Simulation summary

Calculations on Ag2CdSnSe4 (space group I-4) with r2SCAN+rVV10 yield a net magnetic moment of 0.00 μB/atom.
Calculations on tetragonal chalcocite (copper(I) sulfide) with r2SCANh yield a net magnetic moment of 0.00 μB/atom.
With DFT-r2SCAN, we obtain for perovskite SrIrO3 (space group Pnma) a net magnetic moment of 0.20 μB/atom.
With r2SCAN+rVV10, we obtain for PtGeSe (space group Pca21) a net magnetic moment of 0.00 μB/atom.
Calculations on Ta2CH (space group P3m1) with DFT-r2SCAN yield a net magnetic moment of 0.00 μB/atom.
With DFT-r2SCAN, we obtain for LiY8Cu3P4O8 (space group Aem2) a net magnetic moment of 0.00 μB/atom.
Calculations on Mn4AlB5 (space group Cmcm) with DFT-r2SCAN yield a net magnetic moment of 0.87 μB/atom.
With SCAN, we obtain for Be4ThN4 (space group I4/mcm) a net magnetic moment of 0.00 μB/atom.